Simulation summary

HfCp(NMe2)3 adsorbed on bare Cu(111), coverage 0.67 per nm², intact by r2SCAN+rVV10 -> shortest N_ads–Cu_surf bond distance 2.20 Å, largest-magnitude change in Hf-N bond length on adsorption (signed) 0.082 Å, largest-magnitude change in Hf-C bond length on adsorption (signed) 0.053 Å, largest-magnitude change in C-N bond length on adsorption (signed) 0.020 Å